DFT results

Within PBEsol on HSE06 geometries, the Be-Be pair (Be(Al)–Be(Al)) in wurtzite aluminum nitride (charge -1, spin 1/2, about Cs symmetry, nucleus: Al with 4 N at 1.87 to 1.91 Å, 1.88 Å from the atom with the most spin, mean of 2 alike) is found to have a ²⁷Al nuclear quadrupole coupling constant (NQCC) of 4.39 MHz and a site spin magnetisation (Voronoi-cell integration) of 0.002 electrons.